First-principles data

With DD-PBE0 on HSE06 geometries, we obtain for Fe$_{\mathrm{Sn}}$ in cassiterite (SnO$_{2}$) (charge +1, spin 3/2, about D2h symmetry, nucleus: Sn with 6 O at 2.05 to 2.12 Å, 3.69 Å from the atom with the most spin, mean of 4 alike) (remark: the ground state is unsure; the isotropic part lacks core polarization) a ¹¹⁹Sn isotropic hyperfine parameter of -23.3 MHz and an anisotropic ¹¹⁹Sn hyperfine coupling constant b (A∥ = a + 2b) of -0.72 MHz.
With HSE, we obtain for Sn on Si's site next to Zn on Si's site in diamond cubic Si (Fd-3m) (charge -1, spin 1/2, about C3v symmetry, nucleus: Sn with 3 Si at 2.53 to 2.54 Å and 1 Zn at 2.66 Å, part of the defect and with the most spin) (remark: the isotropic part lacks core polarization) a ¹¹⁹Sn isotropic hyperfine parameter of -1482 MHz and an anisotropic ¹¹⁹Sn hyperfine coupling constant b (A∥ = a + 2b) of -324 MHz.
With PBEsol on HSE06 geometries, we obtain for N on O's site next to Sn on Ga's site in InGaZnO4 (P2/m) (Ga and Zn ordered in rows, charge +1, spin 1/2, on the O site with 2 Ga and 2 Zn at a mean 2.03 Å, about C1 symmetry, nucleus: Sn with 4 O at 1.96 to 2.14 Å and 1 N at 2.03 Å, part of the defect, 2.03 Å from the atom with the most spin) (remark: the isotropic part lacks core polarization) a ¹¹⁹Sn isotropic hyperfine parameter of 358 MHz and an anisotropic ¹¹⁹Sn hyperfine coupling constant b (A∥ = a + 2b) of 7.79 MHz.
With HSE, we obtain for Sn$_{\mathrm{Zn}}$ in zincite (ZnO) (charge +1, spin 1/2, about C3v symmetry, nucleus: Sn with 4 O at 2.01 to 2.02 Å, part of the defect and with the most spin) (remark: probably depends on the cell's size; the isotropic part lacks core polarization) a ¹¹⁹Sn isotropic hyperfine parameter of -8638 MHz and an anisotropic ¹¹⁹Sn hyperfine coupling constant b (A∥ = a + 2b) of -0.79 MHz.
With HSE, we obtain for the (Sn$_{\mathrm{Si}}$–H$_{\mathrm{i}}$) defect complex in quartz (SiO$_{2}$) (P3$_{2}$21) (charge 0, spin 1/2, about C1 symmetry, nucleus: Sn with 3 O at 1.94 to 2.01 Å, part of the defect and with the most spin) (remark: the isotropic part lacks core polarization) a ¹¹⁹Sn isotropic hyperfine parameter of -14635 MHz and an anisotropic ¹¹⁹Sn hyperfine coupling constant b (A∥ = a + 2b) of -274 MHz.